Fe3Co2Ni [P2/m] by GGA-PBEsol → length of lattice vector a 3.787 Å, length of lattice vector b 3.049 Å, lattice constant c 5.998 Å, crystal density 8.693 g/cc, ⟨dNN⟩ 2.422 Å, mean interatomic distance between nickel and its 14 nearest neighbouring atoms 2.588 Å
MgHg3S2Te2 [Pm] by r²SCAN → length of lattice vector a 7.189 Å, length of lattice vector b 4.407 Å, lattice constant c 7.547 Å, crystal density 6.566 g/cc, ⟨dNN⟩ 2.581 Å, β (conventional cell) 90.27 deg
Ti2Pd2GeSi [R3m], biaxially strained by +1.2% in the (0001) plane by r²SCAN → length of lattice vector a 4.207 Å, lattice constant c 40.41 Å, crystal density 6.585 g/cc, ⟨dNN⟩ 2.533 Å, min. Pd–1NN distance 2.504 Å, maximum distance from Pd to its first-shell neighbors 2.580 Å
SrHgSn [P63mc], uniaxial [0001] strain of -2% by r²SCAN → length of lattice vector a 4.951 Å, lattice constant c 8.190 Å, crystal density 7.772 g/cc, ⟨dNN⟩ 3.059 Å, min. Sr–1NN distance 3.298 Å, maximum distance from Sr to its first-shell neighbors 4.095 Å